First-principles data

Within r²SCAN, the (001) surface of NbNiAs [Pnma] (3.6 Å film) is found to have a surface energy γ of 1.72 J/m2.
a CaTaN2(10-10) slab [R-3m] (d_slab = 4.5 Å) was studied in r²SCAN+SOC, where its surface energy γ equals 2.63 J/m2.